tetragonal Ba<sub>13</sub>Sn<sub>8</sub>Si<sub>6</sub>As<sub>22</sub> in I-42m
functional: r2SCAN+rVV10
energy above hull: 0.0 meV/atom
cohesive energy: 3.98 eV/atom
density: 5.29 g/cm³
formation energy with spin-orbit coupling: -0.858 eV/atom

orthorhombic Li<sub>4</sub>CoF<sub>6</sub> in Cmcm
functional: hybrid DFT (HSE06)
computed band gap: 5.31 eV

fluorite-type platinum dialuminide in Fm-3m
functional: DFT (r2SCAN)
bulk modulus: 143 GPa

orthorhombic CsSr<sub>2</sub>Cl<sub>5</sub> in Immm
functional: r2SCAN+rVV10
electrons per atom (filled shells, Cs 5p): 6.0
band centre from the valence band top (filled shells, Cs 5p): -6.40 eV
electrons per atom (filled shells, Cl 3p): 5.8
band centre from the valence band top (filled shells, Cl 3p): -1.37 eV

trigonal Hf(HPO<sub>3</sub>)<sub>2</sub> in P-3
functional: r2SCAN+rVV10
volume: 12.2 Å³ per atom

hexagonal SrLa<sub>5</sub>Sn<sub>3</sub> in P6<sub>3</sub>/mcm
functional: DFT (r2SCAN)
field gradient Vzz (Sr): 3.54 ×10²¹ V/m²
field gradient's asymmetry (Sr): 0.00
quadrupole coupling size (Sr): 26.1 MHz
highest NQR line (Sr): 4.35 MHz
field gradient Vzz (Sn): 3.24 ×10²¹ V/m²
field gradient's asymmetry (Sn): 0.45

ZrTi2Ni3PdAs4 in Pm
functional: DFT (r2SCAN)
resistivity times mean free path along worst axis: 217 ×10⁻¹⁶ Ω m²

tetragonal RbTlCeF<sub>6</sub> in P4<sub>2</sub>nm
functional: r2SCAN shifted to the HSE06 gap
onset of direct absorption at 1 per μm: 3.84 eV
computed onset above band gap: 0.23 eV
onset of direct absorption at 10 per μm: 3.94 eV
direct absorption at 589 nm: 0.00 per μm
efficiency of an ideal solar cell 0.5 μm thick by direct absorption: 0.3 %

tetragonal Sr<sub>2</sub>RhIr<sub>3</sub>Ge<sub>4</sub> in P-4m2
functional: DFT (r2SCAN)
width of hyperbolic range: 0.00 eV
mean interband ε2 from 800 to 2500 nm: 42

tetragonal Zr<sub>4</sub>NbZn<sub>3</sub> in P4/mmm
functional: DFT (r2SCAN)
remark: metallic, and in good metals electrons carry most of the heat
electronic thermal conductivity by Wiedemann Franz at 300 K (PBEsol): 14 W/(m K)
bulk over shear modulus: 3.16
longitudinal sound speed: 4.72 km/s
transverse sound speed: 2.23 km/s
mean sound speed: 2.51 km/s
Debye temperature: 280 K
minimum lattice thermal conductivity: 0.72 W/(m K)

hexagonal Ca<sub>2</sub>LaAl<sub>6</sub> in P6/mmm
functional: DFT (r2SCAN)
width of hyperbolic range: 0.00 eV
mean interband ε2 from 800 to 2500 nm: 23

tetragonal Fe<sub>2</sub>Pd<sub>3</sub>Au in P4/mmm
functional: DFT (r2SCAN)
bulk modulus: 172 GPa

monoclinic ZrRh<sub>2</sub>Pt<sub>8</sub> in C2/m
functional: DFT (r2SCAN)
volume: 15.4 Å³ per atom

orthorhombic La<sub>3</sub>CSe<sub>2</sub> in Fddd
functional: r2SCAN+rVV10
plasma frequency: 2.86 eV
rms Fermi velocity: 5.11 ×10⁵ m/s
resistivity times mean free path: 32.0 ×10⁻¹⁶ Ω m²
lowest plasma frequency: 2.55 eV
highest plasma frequency: 3.03 eV
resistivity times mean free path along best axis: 28.6 ×10⁻¹⁶ Ω m²

monoclinic Cs<sub>2</sub>Ge<sub>2</sub>Se<sub>5</sub> in C2/c
functional: r2SCAN + spin-orbit coupling
r2SCAN gap with the coupling: 2.11 eV

orthorhombic Y<sub>5</sub>Sc in Amm2
functional: DFT (r2SCAN)
computed band gap: 0.00 eV

tetragonal Y<sub>3</sub>ZrIr<sub>4</sub> in P4/mmm
functional: DFT (r2SCAN)
volume: 19.5 Å³ per atom

tetragonal RbNaCu<sub>2</sub>F<sub>8</sub> in I-4
functional: r2SCAN shifted to the HSE06 gap
refractive index at long wavelengths: 1.63
electronic permittivity: 2.66
refractive index at 589 nm: 1.67
birefringence at long wavelengths: 0.329
birefringence at 589 nm: 0.374
Abbe number: 19

tetragonal Th<sub>3</sub>Si<sub>2</sub> in P4/mbm
functional: DFT (r2SCAN)
colour CIELAB (L*): 83
colour CIELAB (a*): 0.00
colour CIELAB (b*): 4
colour CIELAB (C*): 4

orthorhombic Ti<sub>5</sub>AuZn<sub>4</sub> in Pmmm
functional: DFT (r2SCAN)
mean Bader basin volume (Ti): 12.0 Å³
mean Bader basin volume (Au): 23.4 Å³
mean Bader basin volume (Zn): 18.3 Å³

cubic Zr<sub>3</sub>Al<sub>2</sub>O in P4<sub>1</sub>32
functional: DFT (r2SCAN)
states at the Fermi level: 0.30 per eV per atom

monoclinic Sr<sub>3</sub>Pd<sub>4</sub>Si<sub>2</sub> in C2/m
functional: DFT (r2SCAN)
volume: 22.4 Å³ per atom

CsTlCaCl6 in P312
functional: r2SCAN+rVV10
volume: 35.0 Å³ per atom

orthorhombic C<sub>12</sub>H<sub>8</sub>N<sub>2</sub>O<sub>4</sub>S<sub>3</sub> in P2<sub>1</sub>2<sub>1</sub>2
functional: r2SCAN+rVV10
nearest neighbours (C–H): 1.08 Å
nearest neighbours (O–N): 1.23 Å
nearest neighbours (C–C): 1.38 Å
nearest neighbours (C–S): 1.78 Å
nearest neighbours (S–S): 2.07 Å

TiAuZn6 in P4/mmm
functional: DFT (r2SCAN)
remark: metallic, and in good metals electrons carry most of the heat
bulk over shear modulus: 2.42
longitudinal sound speed: 4.44 km/s
transverse sound speed: 2.29 km/s
mean sound speed: 2.57 km/s
Debye temperature: 312 K
minimum lattice thermal conductivity: 0.84 W/(m K)

Au2Cl3 in Fdd2
functional: r2SCAN+rVV10 shifted to the HSE06 gap
computed onset above band gap: 0.10 eV
onset of direct absorption at 10 per μm: 1.22 eV
efficiency of an ideal solar cell 0.5 μm thick by direct absorption: 23.7 %

hexagonal ScAgSn in P6<sub>3</sub>mc
functional: DFT (r2SCAN)
shear modulus: 42.2 GPa
Young's modulus: 108 GPa
Poisson ratio: 0.28
density: 6.99 g/cm³
hydrostatic bulk modulus: 82.0 GPa
universal anisotropy index: 0.18

monoclinic RhGeSe in P2<sub>1</sub>
functional: hybrid DFT (HSE06)
computed least direct gap: 0.97 eV
computed band gap with spin-orbit coupling: 0.67 eV

Ta3Ni5Sb5 in C2
functional: DFT (r2SCAN)
energy above hull: 0.0 meV/atom
cohesive energy: 4.92 eV/atom
density: 9.46 g/cm³
formation energy with spin-orbit coupling: -0.312 eV/atom

triclinic SrCa<sub>7</sub>Mn<sub>7</sub>TiO<sub>23</sub> in P1
functional: r2SCAN+U
states at the Fermi level per eV per atom of its element (Sr 4d): 0.005
states at the Fermi level per eV per atom of its element (Ca 3d): 0.004
states at the Fermi level per eV per atom of its element (Mn 3d): 0.25
states at the Fermi level per eV per atom of its element (Ti 3d): 0.015
states at the Fermi level per eV per atom of its element (O 2p): 0.046

orthorhombic Y<sub>3</sub>Mg<sub>4</sub>Au<sub>4</sub> in Immm
functional: DFT (r2SCAN)
states at the Fermi level: 0.71 per eV per atom

monoclinic Y<sub>4</sub>CuTeSe<sub>2</sub> in P2/m
functional: r2SCAN+rVV10
width of hyperbolic range: 0.00 eV
mean interband ε2 from 800 to 2500 nm: 23